Compound	Space group	Functional	Mean atomic volume [Å³ per atom]
SrSnO2	P21/c	r2SCAN meta-GGA	19